| compound | case | method | remark | lowest temperature of the ALD window (scanned from 50 to 400 °C) [°C] |
|---|---|---|---|---|
| thermal Ru ALD (precursor: Ru(DMPD)2, reactant gas: N2H4, substrate: Ru(0001)) | doses: 10 Pa for 2 s then 100 Pa for 10 s, with 5 s purges, dmpd: 2,4-dimethylpentadienyl | a mean-field microkinetic model on rev-vdW-DF2 (worse than guessing on published processes) | this model missed its lab check; the model has no sink for the precursor's carbon, so any that stays limits growth; the precursor may go on decomposing, so the real window may end far lower; the film may be impure | 325 |